When an O atom (neighbours Ga at 1.88 Å (which has 4 O), In at 2.13 Å (6 O), In at 2.15 Å (5 O); 2.44 Å from the defect) at an O vacancy holding one H (charge +1; as H on metal; the missing O was bonded to 3 In and 1 Zn; nearest metals In at 2.1 Å, In at 2.1 Å, In at 2.5 Å, Zn at 2.7 Å and Ga at 3.1 Å) in a-InGaZnO4 model prepared by cooling at 3 K/ps is calculated with r2SCAN meta-GGA (remark: such values missed their lab check; a learned potential made the glass), the nuclear quadrupole coupling constant C_Q of ¹⁷O is 5.31 MHz and the asymmetry parameter η of the electric field gradient tensor is 0.60.

When the reaction acac* + O* → CH3C(O)CHC(CH2)O* + OH* on Mo(321) (acac: acetylacetonate) is calculated with optB88-vdW//rev-vdW-DF2 (remark: the same calculation in rev-vdW-DF2 missed its lab check), the activation energy Ea (reference: reactants adsorbed separately) is 1.14 eV.

When OH-covered Si-terminated Mo5Si3(110) (A = 1.01 nm²) is calculated with RPBE//rev-vdW-DF2 (remark: not checked against measurements), the mean energy of formation per adsorbate from H2O(g) and H2(g) at 13.9 per nm² is -0.32 eV.

When the aqueous cleavage of the Si-O bond of Si(OSiH3)2(NH2)-OSiH3 (a cluster model of silicon oxynitride) by HF (3 further explicit waters, etchant at 1 mol/L, an alternative to the lowest path found, associative path) is calculated with LC-ωPBE-D3(BJ)/SMD//B3LYP-D4 (remark: this method missed its lab check; the vibrations don't confirm a saddle), the Gibbs energy of activation at 25 °C taken as the largest increase from the reactants or any preceding minimum is 41.1 kJ mol⁻¹.

When N on O's site next to interstitial Li in monoclinic HfO2 (space group P21/c) (in its lowest form at each charge) is calculated with r2SCAN meta-GGA (remark: the pair may not be bound; not checked against measurements), the charge-state +3 relaxation volume, Fermi level pinned to the valence band edge is 4.6 Å3 and the relaxation volume of the defect with charge +3, electron chemical potential at the CBM is 7.2 Å3.

We ran HSE06 + transition-state theory with a kT/h prefactor on an Al DB with three N back bonds near the Si3N4/Al0.25Ga0.75N interfaces on the polar faces (0.7 Å into the Al0.25Ga0.75N from interface 1, the metal face, (0001), of Al0.25Ga0.75N against Si3N4, total charge 0, reaction: Al• + H2 → Al-H + H) (remark: one path at one site in one model; the H2 is bound to the site; the released atom ends up bonded, not free; not checked against measurements) and found that its decadic logarithm of the forward rate constant in 1/s, corrected for zero-point energy, at 125 °C is 6.5, its decadic logarithm of the forward rate constant in 1/s, corrected for zero-point energy, at 400 °C is 9.3, its base-10 logarithm of the reverse rate constant (s⁻¹) including zero-point energy at 125 °C is -1.5 and its base-10 logarithm of the reverse rate constant (s⁻¹) including zero-point energy at 400 °C is 4.6.

We ran CCSD(T)//PBE0-D3(BJ) on the gas-phase reaction Ir(allyl)(C2H4)2 → Ir(allyl)(C2H4) + C2H4 (remark: not checked against measurements) and found that its ΔH_diss(298 K) of the bond is 152.5 kJ mol⁻¹.

When a single Cu adatom on W(110) with 0.25 ML Zr substituted into the top layer is calculated with transition-state theory on RPBE with r2SCAN+rVV10's prefactor (remark: not checked against measurements; the added element's arrangement is assumed), the jump rate per path along the easiest diffusion direction at 25 °C is 54 s⁻¹, the jump rate per path along the easiest diffusion direction at 100 °C is 8100 s⁻¹, the jump rate per path along the easiest diffusion direction at 250 °C is 2.4e+06 s⁻¹ and the jump rate per path along the easiest diffusion direction at 400 °C is 5.7e+07 s⁻¹.